DFT (r2SCAN) gives In on Zn's site in Zn4SeS3 (P-43m) (an ordered alloy) (remark: this charge state isn't settled) a minimum In–S interatomic distance in charge state +1 of 2.47 Å, a distance of the In atom from the lattice site, charge +1 of 0.03 Å, a minimum In–S interatomic distance in charge state 0 of 2.61 Å and a distance of the In atom from the lattice site, charge 0 of 0.31 Å.